{"formula": "zinc-blende GaAs", "sg": "F-43m", "case": "Nb on Ga's site, in its lowest form at each charge", "xc": "r2SCAN", "triply degenerate eigenvalue of the elastic dipole tensor (q = 0, > 0 for dilatation of the crystal) [eV]": 3.9}
{"formula": "InP (indium monophosphide)", "case": "Ga_i defect, in the most stable geometry along its diffusion pathway", "xc": "PBEsol", "remark": "the same calculation in r2SCAN missed its lab check", "elastic dipole P at charge +3, Fermi level at the valence band maximum, with P_ij = P δ_ij (positive for expansion of the host) [eV]": 10.9}